{"formula": "In2Se5", "sg": "I4/m", "case": "(100) surface, 10.9 Å film", "xc": "DFT-HSE06", "IP [eV]": 6.6}
{"formula": "Al3Ag3Co2", "sg": "Cm", "case": "(0 1 0) surface plane, 7.2 Å film", "xc": "DFT-PBEsol", "γ_surf [J/m^2]": 1.7}
{"formula": "ScRh3B", "sg": "Pm-3m", "case": "neutral B vacancy, 35-atom cell", "xc": "DFT-PBEsol", "DOS within ~0.4 eV of EF [states/eV per atom]": 0.633}
{"formula": "Ga5N2P3", "sg": "Imm2", "xc": "HSEsol", "computed lowest direct bandgap [eV]": 0.854}
{"formula": "TiCu2Ga", "sg": "Fm-3m", "xc": "MACE-MPA-0 (machine-learned potential)", "volume [Å3/atom]": 14}
{"formula": "Cu4RhTa", "sg": "F-43m", "case": "Pd dopant on a Cu site (Pd_Cu), 25% Pd", "xc": "TM", "DOS within ~0.4 eV of EF [states/eV per atom]": 0.560}
{"formula": "α-MnMoO4", "sg": "C2/m", "case": "Co substituting for Mn (site 2 of 2), 1 in 4", "xc": "PBEsol+DMFT", "remark": "not the ground state", "largest lasting magnetic moment of any d shell in the paramagnetic regime [Bohr magnetons]": 4.785, "highest instantaneous on-site magnetic moment of the d electrons [Bohr magnetons]": 4.808}
{"formula": "KBOC", "sg": "R3m", "xc": "DFT-HSE06", "computed largest gap near EF [eV]": 6.911, "computed E_LUMO − E_HOMO [eV]": 6.911}
{"formula": "AuLa2Sb4", "sg": "P-4m2", "case": "Sn dopant on a Sb site (Sn_Sb) (site 2 of 3), 25% Sn", "xc": "DFT-PBEsol", "DOS within ~0.4 eV of EF [states/eV per atom]": 0.535}
{"formula": "dinickel germanide", "sg": "P63/mmc", "case": "Mn dopant on a Ge site (Mn_Ge), 25% Mn", "xc": "rMS-RPBEl", "DOS within ~0.4 eV of EF [states/eV per atom]": 0.646, "spin polarization ratio near the Fermi energy [%]": -8.05, "total spin moment ms of the cell [Bohr magnetons]": 5.102, "largest single-site spin moment (m_max) [Bohr magnetons]": 3.628}
{"formula": "Ca3Li4Si2N6", "sg": "C2/m", "case": "neutral Ca vacancy (V_Ca) (12-fold site), 30-atom cell, from the pure elements", "xc": "DFT-r2SCAN", "formation energy [eV]": 4.9}
{"formula": "Ir5MoTi4", "sg": "P4/mmm", "case": "(1 1 0) surface plane, 4.0 Å film", "xc": "PET-OMAD-S (machine-learned potential)", "γ_surf [J/m^2]": 2.4}
{"formula": "Cu2LaSrSb2", "sg": "P-3m1", "xc": "DFT-HSE06", "DOS within ~0.4 eV of EF [states/eV per atom]": 0.317}
{"formula": "Au9Mg2", "sg": "C2/m", "case": "(0 0 1) surface plane, 6.2 Å film", "xc": "WC", "E_vac − EF [eV]": 4.9}
{"formula": "InCd2Sc3O8", "sg": "Cm", "xc": "DFT-HSE06", "computed largest gap near EF [eV]": 3.252, "computed E_LUMO − E_HOMO [eV]": 3.252}
{"formula": "FeWV2", "sg": "Fm-3m", "case": "(1 1 0) surface plane, 10.4 Å film", "xc": "DFT (LDA)", "magnetic moment [Bohr magnetons per atom]": 0.1}